First-principles data

At the r2SCAN meta-GGA level, Cr3B4 (100) in Immm, no. 71 (4.3 Å film) (remark: doubtful) shows a calculated energy gap of 0.00 eV. As measured, bulk Cr3B4 (Immm) has a band gap of 0 eV (metallic, no gap).